1. amorphous InGaZnO$_4$ (a-InGaZnO$_4$), Ga atom (bonded to 4 O; 3.45 Å from the defect) at an O vacancy (charge +2; the missing O was bonded to 3 In and 1 Ga; nearest metals Ga at 2.2 Å, In at 2.2 Å, In at 2.3 Å, In at 2.6 Å and Ga at 3.4 Å): HSE06 on r2SCAN geometries (remark: such values missed their lab check; a learned potential made the glass) ⁷¹Ga quadrupole coupling constant (C_Q) 15.4 MHz